When tetragonal WTa$_2$Ti [P4/mmm, No. 123] (on the lattice of TiTa2Cr) is calculated with DFT-r2SCAN, the minimum optical phonon frequency ω$_{min}$ at the Γ point (imaginary modes negative) is 93.41 1/cm.